First-principles data

| Formula | Symmetry | Functional | Result |
|---|---|---|---|
| trigonal HfCo8Zn3 | P3m1 | r2SCAN | average net Bader charge per Hf atom 1.58 e; average net Bader charge per Co atom -0.28 e; average net Bader charge per Zn atom 0.23 e |
| Y4SbAsS2 | P2/m | r2SCAN | elastic stiffness constant C46 21.6 GPa |